Computed values

r2SCAN with HSE06 band edges gives Ca at the Si position in orthorhombic silicon carbodiimide nitride (Si₂CN₄) (space group Aea2, no. 41) (atoms exchanged with reservoirs of the pure elements) (remark: not converged with the cell's size; not checked against measurements) a formation energy with Fermi level in mid gap of 1.95 eV and a most stable charge with Fermi level in mid gap of -2 e.
HSE06 predicts that vanadium at the Mo position in rhombohedral moly disulfide (atoms exchanged with reservoirs of the pure elements) (remark: a hybrid suits this metal reservoir poorly; not checked against measurements) has a formation energy with Fermi level in mid gap of -0.60 eV, a most stable charge with Fermi level in mid gap of -1 e and a formation energy with Fermi level at valence band top (charge -1) of 0.05 eV.